Simulation summary

Formula & Symmetry & System & Theory & Result \\
\hline
γ-P₃N₅ & - & under biaxial strain of -1.2% in the (001) plane & PET-OMat-S+D3(BJ) (machine-learned potential) & E_strained − E_unstrained 4.731 meV per atom; half-trace of the in-plane stress tensor (compression negative) -7.050 GPa \\
wurtzite GaN & P6₃mc, #186 & uniaxially strained by -1.5% along [0001], zero transverse strain & PBEsol & E_strained − E_unstrained 3.739 meV per atom \\
delta2-MoN & - & -1.5% axial strain in the [11̄00] direction & PET-OMAD-S (machine-learned potential) & E_strained − E_unstrained 2.738 meV per atom; stress along the uniaxial loading direction (positive for tension) -6.229 GPa \\
Mo2Se3Te & P3m1 & -1% uniaxial strain along [11-20] & PBE+D3(BJ) & E_strained − E_unstrained 1.089 meV per atom; stress along the uniaxial loading direction (positive for tension) -1.697 GPa \\
yttrium scandium indium nitride (YSc₂InN₄) & I4̄m2, #119 & under biaxial strain of +2.4% in the (110) plane & PET-OMat-S (machine-learned potential) & E_strained − E_unstrained 15.95 meV per atom; half-trace of the in-plane stress tensor (compression negative) 8.252 GPa \\
rutile GeO₂ & - & +0.8% axial strain in the [100] direction & rigid-ion Morse (force field) & E_strained − E_unstrained 0.623 meV per atom; stress along the uniaxial loading direction (positive for tension) 2.649 GPa \\
low cristobalite (SiO₂) & - & +2% axial strain in the [110] direction & Vashishta (force field) & E_strained − E_unstrained 0.860 meV per atom; stress along the uniaxial loading direction (positive for tension) 1.011 GPa \\
Mg₄GeSiO₈ & P3m1, #156 & under biaxial strain of +0.75% in the (101̄0) plane & rigid-ion Morse (force field) & E_strained − E_unstrained 0.818 meV per atom; half-trace of the in-plane stress tensor (compression negative) 1.569 GPa \\
ordered WGe₀.₅Si₁.₅ & Cmmm, #65 & uniaxially strained by -3% along [100], zero transverse strain & SevenNet-0 (machine-learned potential) & E_strained − E_unstrained 9.672 meV per atom; stress along the uniaxial loading direction (positive for tension) -7.573 GPa \\
Mg2Zn3O5 & Imm2 & -3% biaxial strain in the (010) plane & rigid-ion Morse (force field) & E_strained − E_unstrained 12.84 meV per atom; half-trace of the in-plane stress tensor (compression negative) -5.552 GPa \\
w-BN & P6₃mc, #186 & +1.5% biaxial strain parallel to (0001), zero out-of-plane strain & PBEsol & E_strained − E_unstrained 8.581 meV per atom; half-trace of the in-plane stress tensor (compression negative) 15.22 GPa \\
marcasite-type OsP₂ & - & -2% axial strain in the [100] direction & PBEsol & E_strained − E_unstrained 6.558 meV per atom; stress along the uniaxial loading direction (positive for tension) -7.115 GPa \\
lead tin oxide (PbSnO₃) & I4/m, #87 & -3% biaxial strain parallel to (001), zero out-of-plane strain & PBEsol & E_strained − E_unstrained 9.243 meV per atom; half-trace of the in-plane stress tensor (compression negative) -2.614 GPa \\
ordered Ge₀.₇₅Si₀.₂₅ & P6₃mc, #186 & under biaxial strain of -2.4% in the (0001) plane & GFN1-xTB (tight binding) & E_strained − E_unstrained 13.85 meV per atom; half-trace of the in-plane stress tensor (compression negative) -4.051 GPa \\
ordered Sr₀.₅Ca₀.₅Mg₂ & P6₃mc, #186 & under biaxial strain of -4.5% in the (0001) plane & PET-OMat-S (machine-learned potential) & E_strained − E_unstrained 25.67 meV per atom; half-trace of the in-plane stress tensor (compression negative) -3.414 GPa \\
Mn₂Ba₂Sb₂O & P6₃/mmc, #194 & -0.5% axial strain in the [0001] direction & PET-OMat-S (machine-learned potential) & E_strained − E_unstrained 0.111 meV per atom; stress along the uniaxial loading direction (positive for tension) -0.242 GPa \\